Simulation summary

We ran PBEsol ΔSCF on r²SCAN+rVV10 geometries on a surface Ru atom (bonded to H and 9 Ru, and to B of the adsorbate; level with the adsorbate-free surface's top heavy atom; one of 3 alike) beside intact adsorbed BH3 on adsorbate-free Ru (0001) facet (coverage 0.99 × 10¹⁴ cm⁻²) (remark: its lab check passed, but had no case like this) and found that its Fermi-referenced Ru 3d5/2 XPS binding energy calibrated to a single measured peak is 279.79 eV and its XPS chemical shift of Ru 3d5/2 from the substrate component is -0.20 eV.